DFT (LDA) run on Zr3Si3N8 in Pm finished: theoretical band gap = 1.85 eV
DFT-r2SCAN run on Ge3Bi3SbAs2Se12, 2D form finished: theoretical band gap = 0.27 eV
DFT-PBE run on β-SiC(110) slab, 15.5 Å slab, dangling bonds saturated with H finished: theoretical band gap = 1.68 eV [measured: bulk SiC (3C, zincblende, F-43m): band gap 2.4 eV (298 K)]
DFT-PBEsol run on InN(10-10) slab, film 12.3 angstroms in thickness finished: theoretical band gap = 0.22 eV [measured: bulk InN (P63mc): band gap 0.67 eV]
DFT-HSE06 run on rhombohedral ordered Cd0.5Hg0.5Te(11-20) slab in R3m, no. 160, film 7.0 angstroms in thickness finished: theoretical band gap = 1.71 eV
DFT-PBE run on WCu in Cmme, (001) surface, 8.0 Å film finished: theoretical band gap = 0.00 eV
PBE0@PBE run on alpha-KHF2 in I4/mcm finished: theoretical band gap = 10.25 eV
DFT-PBE run on rhombohedral TiWCP(11-20) slab in R3m, no. 160, film 4.7 angstroms in thickness finished: theoretical band gap = 0.00 eV